Computed values

Calculations on an O vacancy with 2 Al in place of Hf and Zr beside it near the interface of orthorhombic Hf0.5Zr0.5O2(100) on amorphous SiO2 (0.3 Å from interface 1, on the orthorhombic Hf<sub>0.5</sub>Zr<sub>0.5</sub>O<sub>2</sub> side) with hybrid DFT (HSE06) (remark: one site in one model; this method missed its lab check) yield an isotropic O-17 hyperfine coupling of the atom with the most spin (charge state +1) of -47.1 MHz.
With hybrid DFT (HSE06), we obtain for a Ga vacancy with added H near the interface of amorphous SiO2 on amorphous InGaZnO4 (model 2) (2.4 Å from interface 1 on the amorphous InGaZnO<sub>4</sub> side) (remark: one site in one model; the defect moves or rebonds away from this site; this method missed its lab check) an isotropic O-17 hyperfine coupling of the atom with the most spin (charge state +1) of -50.5 MHz.
With hybrid DFT (HSE06), we obtain for an O vacancy with added Cl near the interface of amorphous HfO2 on amorphous In2O3 (2.4 Å into the amorphous In2O3 from interface 1) (remark: one site in one model; this method missed its lab check) an isotropic O-17 hyperfine coupling of the atom with the most spin (charge state +2) of -54.5 MHz.
Calculations on oxygen interstitial close to the amorphous Al<sub>2</sub>O<sub>3</sub>/amorphous InGa<sub>3</sub>Zn<sub>2</sub>O<sub>8</sub> interface (0.9 Å into the amorphous InGa3Zn2O8 from interface 2, bonded to 1 Al + 1 Ga + 1 O at charge +2, bonded to 1 Ga + 1 In + 1 Zn at charge -2) with hybrid DFT (HSE06) (remark: one site in one model; the defect moves or rebonds away from this site; its depth differs with its charge; this method missed its lab check) yield an isotropic O-17 hyperfine coupling of the atom with the most spin (charge state -1) of -54.9 MHz.
With hybrid DFT (HSE06), we obtain for an O dangling bond (backed by one Ge) near the interface of GeO2 on Ge(001) (5.0 Å into the amorphous GeO2 from interface 2) (remark: one site in one model; this method missed its lab check) an isotropic O-17 hyperfine coupling of the atom with the most spin (charge state 0) of -34.7 MHz.
With hybrid DFT (HSE06), we obtain for Al_Ga with added F near the a-Al<sub>2</sub>O<sub>3</sub>/a-InGaZnO<sub>4</sub> interface (0.4 Å from interface 1 on the amorphous InGaZnO<sub>4</sub> side) (remark: one site in one model; this method missed its lab check) an isotropic O-17 hyperfine coupling of the atom with the most spin (charge state 0) of -63.5 MHz.
With hybrid DFT (HSE06), we obtain for O vacancy decorated with 2 F atoms near the amorphous HfO<sub>2</sub>/amorphous In<sub>3</sub>GaZn<sub>2</sub>O<sub>8</sub> interface (0.1 Å from interface 1 on the amorphous HfO<sub>2</sub> side) (remark: one site in one model; this method missed its lab check) an isotropic O-17 hyperfine coupling of the atom with the most spin (charge state +1) of -49.1 MHz.
Calculations on O vacancy decorated with 2 F atoms near the amorphous Al<sub>2</sub>O<sub>3</sub>/amorphous InGaZn<sub>4</sub>O<sub>7</sub> interface (1.9 Å from interface 1 on the amorphous Al<sub>2</sub>O<sub>3</sub> side) with hybrid DFT (HSE06) (remark: one site in one model; this method missed its lab check) yield an isotropic O-17 hyperfine coupling of the atom with the most spin (charge state +1) of -49.0 MHz.
With HSE06+D3(BJ), we obtain for a dangling bond on an O atom bonded to two Al, near the interface between amorphous Al<sub>2</sub>O<sub>3</sub> and 1L MoS<sub>2</sub> (1.2 Å from interface 1 on the amorphous Al<sub>2</sub>O<sub>3</sub> side) (remark: one site in one model; this method missed its lab check) an isotropic O-17 hyperfine coupling of the atom with the most spin (charge state 0) of -38.3 MHz.